Compound  Symmetry  Case  Theory  Result  experiment
MgCdGe$_2$P$_3$As  P1, triclinic  +3% uniaxial deformation along [010]  DFT-r2SCAN  lattice constant a 5.753 Å; lattice constant b 6.008 Å; lattice constant c 6.745 Å; density 4.046 g/cm³; mean distance to the nearest neighbour 2.406 Å; shortest distance from As to its first shell of neighbours 2.435 Å  -
ordered In$_{1.5}$Al$_{0.5}$O$_3$  P$\bar{6}$m2, hexagonal  -0.8% uniaxial deformation along [11$\bar{2}$0]  DFT-HSE06  lattice constant a 3.416 Å; lattice constant c 12.11 Å; density 6.381 g/cm³; mean distance to the nearest neighbour 2.018 Å; shortest distance from Al to its first shell of neighbours 1.836 Å; longest distance from Al to its first shell of neighbours 1.978 Å  -
anatase HfO2  I41/amd  at 3 GPa  DFT-r2SCAN  lattice constant a 3.965 Å; lattice constant c 10.39 Å; density 8.555 g/cm³; mean distance to the nearest neighbour 2.041 Å; shortest distance from Hf to its first shell of neighbours 2.041 Å; longest distance from Hf to its first shell of neighbours 2.112 Å  HfO2 (tetragonal, P42/nmc) at ambient pressure: density = 10.1 g/cm³
V$_4$Au$_2$CN  P$\bar{3}$m1, trigonal  -  DFT-r2SCAN  lattice constant a 2.933 Å; lattice constant c 13.18 Å; density 10.55 g/cm³; mean distance to the nearest neighbour 2.196 Å  -
pyrite-type CoPS  -  -  DFT-r2SCAN  lattice constant a 5.405 Å; density 5.131 g/cm³; mean distance to the nearest neighbour 2.183 Å; mean distance from S to its 4 nearest neighbours 2.241 Å  CoPS (pyrite-type derivative, tetragonal): density = 5.08 g/cm³ (298 K, X-ray density)
RhAsSe  P2$_1$3, cubic  -  DFT-r2SCAN  lattice constant a 5.969 Å; density 8.021 g/cm³; mean distance to the nearest neighbour 2.442 Å; shortest distance from Se to its first shell of neighbours 2.433 Å; longest distance from Se to its first shell of neighbours 2.518 Å  RhAsSe (pyrite-type derivative): density = 8.16 g/cm³ (298 K, X-ray density)
TiIn3  I4/mmm  -  DFT-r2SCAN  lattice constant a 4.187 Å; lattice constant c 9.589 Å; density 7.752 g/cm³; mean distance to the nearest neighbour 2.960 Å  -
AgCu2AsTe4  I-42m  -  DFT-r2SCAN  lattice constant a 6.162 Å; lattice constant c 11.81 Å; density 6.077 g/cm³; mean distance to the nearest neighbour 2.593 Å  -
ordered Sc$_{0.5}$Ga$_{0.5}$N  R$\bar{3}$m, rhombohedral  -1% uniaxial deformation along [0001]  DFT-r2SCAN  lattice constant a 3.124 Å; lattice constant c 14.72 Å; density 5.713 g/cm³; mean distance to the nearest neighbour 2.167 Å; shortest distance from Ga to its first shell of neighbours 2.152 Å; longest distance from Ga to its first shell of neighbours 2.152 Å  -
ZrPtSe$_2$Te$_2$  Pm, monoclinic  -  r2SCAN+D3(BJ)  lattice constant a 6.169 Å; lattice constant b 3.866 Å; lattice constant c 6.437 Å; density 7.569 g/cm³; mean distance to the nearest neighbour 2.612 Å; mean distance from Pt to its 6 nearest neighbours 2.658 Å  -
LaNi$_2$PC  Cmcm, orthorhombic  -  DFT-r2SCAN  lattice constant a 3.827 Å; lattice constant b 10.82 Å; lattice constant c 6.825 Å; density 7.032 g/cm³; mean distance to the nearest neighbour 2.110 Å  -
RbBrF$_6$  R$\bar{3}$m, rhombohedral  -  DFT-HSE06  lattice constant a 7.900 Å; lattice constant c 7.802 Å; density 3.300 g/cm³; mean distance to the nearest neighbour 2.011 Å; shortest distance from F to its first shell of neighbours 1.860 Å; longest distance from F to its first shell of neighbours 1.860 Å  -
Li$_2$CdI$_4$  Cmmm, orthorhombic  -  DFT-r2SCAN  lattice constant a 8.575 Å; lattice constant b 12.15 Å; lattice constant c 4.276 Å; density 4.723 g/cm³; mean distance to the nearest neighbour 3.011 Å  -
RuNiCu  I4mm, tetragonal  -  DFT-r2SCAN  lattice constant a 2.565 Å; lattice constant c 10.89 Å; density 10.36 g/cm³; mean distance to the nearest neighbour 2.516 Å  -
HfTiSnO$_6$  P312, trigonal  P = 3 GPa  DFT-r2SCAN  lattice constant a 5.149 Å; lattice constant c 4.425 Å; density 7.209 g/cm³; mean distance to the nearest neighbour 1.986 Å; shortest distance from Sn to its first shell of neighbours 2.083 Å; longest distance from Sn to its first shell of neighbours 2.083 Å  -
Ga3PSb2  I-4m2  at 0.5 GPa  DFT-r2SCAN  lattice constant a 4.168 Å; lattice constant c 17.66 Å; density 5.236 g/cm³; mean distance to the nearest neighbour 2.525 Å; shortest distance from P to its first shell of neighbours 2.442 Å; longest distance from P to its first shell of neighbours 2.442 Å  -
Zn$_4$InGaO$_7$  P6$_3$/mmc, hexagonal  (0001)-plane biaxial strain: +1.2%  DFT-r2SCAN  lattice constant a 3.318 Å; lattice constant c 32.49 Å; density 5.981 g/cm³; mean distance to the nearest neighbour 1.971 Å; shortest distance from Zn to its first shell of neighbours 1.956 Å; longest distance from Zn to its first shell of neighbours 2.005 Å  unstrained Zn4InGaO7 ((1,4)-type, P63/mmc): a = 3.284, c = 32.89 Å
Se$_5$S$_3$  P1, triclinic  P = 6 GPa  HSE06+D3  lattice constant a 5.053 Å; lattice constant b 6.463 Å; lattice constant c 6.488 Å; density 4.617 g/cm³; mean distance to the nearest neighbour 2.151 Å; shortest distance from S to its first shell of neighbours 2.116 Å  -
GaAl3P3Sb  Pmm2  -  DFT-r2SCAN  lattice constant a 3.988 Å; lattice constant b 3.990 Å; lattice constant c 11.30 Å; density 3.375 g/cm³; mean distance to the nearest neighbour 2.420 Å  -
ordered Mg$_{0.5}$Hg$_{0.5}$Se  I$\bar{4}$2d, tetragonal  -1% uniaxial deformation along [001]  DFT-HSE06  lattice constant a 6.070 Å; lattice constant c 12.07 Å; density 5.719 g/cm³; mean distance to the nearest neighbour 2.600 Å; shortest distance from Se to its first shell of neighbours 2.576 Å; longest distance from Se to its first shell of neighbours 2.672 Å  -
Ir2Ni  P-3m1  -1% uniaxial strain along [11-20]  DFT-r2SCAN  lattice constant a 2.680 Å; lattice constant c 6.368 Å; density 18.71 g/cm³; mean distance to the nearest neighbour 2.577 Å; shortest distance from Ni to its first shell of neighbours 2.577 Å; longest distance from Ni to its first shell of neighbours 2.680 Å  -
ordered GaP$_{0.5}$Sb$_{0.5}$  C2/m, monoclinic  -  DFT-PBEsol  lattice constant a 6.338 Å; lattice constant b 3.679 Å; lattice constant c 7.108 Å; density 6.159 g/cm³; mean distance to the nearest neighbour 2.618 Å; β of the conventional cell 108.1 °  -
A15 Ta$_3$Sn  -  -1.5% uniaxial deformation along [111]  DFT-r2SCAN  lattice constant a 5.295 Å; density 14.80 g/cm³; mean distance to the nearest neighbour 2.725 Å; shortest distance from Sn to its first shell of neighbours 2.952 Å; longest distance from Sn to its first shell of neighbours 2.969 Å  unstrained Ta3Sn (beta-W type, Pm-3n): a = 5.278 Å (polycrystal, X-ray diffraction)
NbCo$_5$  F$\bar{4}$3m, cubic  P = 6 GPa  DFT-r2SCAN  lattice constant a 6.543 Å; density 9.188 g/cm³; mean distance to the nearest neighbour 2.438 Å; mean distance from the Co site to its first shell of neighbours 2.485 Å  -
In$_2$Al$_2$N$_3$As  Pm, monoclinic  (001)-plane biaxial strain: -1%  DFT-r2SCAN  lattice constant a 5.845 Å; lattice constant b 3.334 Å; lattice constant c 6.221 Å; density 5.493 g/cm³; mean distance to the nearest neighbour 2.042 Å; shortest distance from Al to its first shell of neighbours 1.893 Å  -
IrSnTe  P21/c  -1.5% biaxial strain in the (001) plane  DFT-r2SCAN  lattice constant a 6.601 Å; lattice constant b 6.507 Å; lattice constant c 6.780 Å; density 10.93 g/cm³; mean distance to the nearest neighbour 2.616 Å; shortest distance from Te to its first shell of neighbours 2.595 Å  -
TaV$_2$Ga  P4/mmm, tetragonal  -  DFT-r2SCAN  lattice constant a 3.203 Å; lattice constant c 5.750 Å; density 9.922 g/cm³; mean distance to the nearest neighbour 2.669 Å  -
Cd$_4$ZnSTe$_4$  R3m, rhombohedral  -  DFT-r2SCAN  lattice constant a 4.474 Å; lattice constant c 55.03 Å; density 5.522 g/cm³; mean distance to the nearest neighbour 2.693 Å  -
Ag4Cl3Br  I-42m  +0.75% uniaxial strain along [001]  DFT-r2SCAN  lattice constant a 6.028 Å; lattice constant c 12.19 Å; density 4.631 g/cm³; mean distance to the nearest neighbour 2.607 Å; shortest distance from Ag to its first shell of neighbours 2.592 Å; longest distance from Ag to its first shell of neighbours 2.701 Å  -
D019 WCo$_3$  -  -2% uniaxial deformation along [0001]  DFT-r2SCAN  lattice constant a 5.071 Å; lattice constant c 4.027 Å; density 13.36 g/cm³; mean distance to the nearest neighbour 2.478 Å; shortest distance from W to its first shell of neighbours 2.513 Å; longest distance from W to its first shell of neighbours 2.536 Å  unstrained WCo3 (DO19, P63/mmc): a = 5.12, c = 4.12 Å
Au3InSb2  I4/mmm  -  DFT-r2SCAN  lattice constant a 3.982 Å; lattice constant c 17.50 Å; density 11.36 g/cm³; mean distance to the nearest neighbour 2.782 Å; shortest distance from Au to its first shell of neighbours 2.740 Å; longest distance from Au to its first shell of neighbours 3.013 Å  -
Be$_3$ZnSe$_4$  P$\bar{4}$3m, cubic  -  DFT-r2SCAN  lattice constant a 5.296 Å; density 4.564 g/cm³; mean distance to the nearest neighbour 2.277 Å  -